[PBEsol+SOC] A15 PdV3: average DOS within approximately ±0.4 eV of the Fermi level = 1.362 states/eV per atom
[DFT (PBEsol)] NiAs-type NbS, tellurium-for-sulfur substitution, 1 in every 18 substituted: average DOS within approximately ±0.4 eV of the Fermi level = 0.618 states/eV per atom
[PET-OMat-S (machine-learned potential)] BaCu2O2 (space group I41/amd), B substituting for Cu, 1 in 12: substitutional energy = -0.63 eV
[vdW-DF2] ScF3 (space group Pm-3m), H substituting for F, 1 in 24: computed largest Eg near the Fermi energy = 3.980 eV, computed energy of the lowest unoccupied state relative to the highest occupied state = 3.980 eV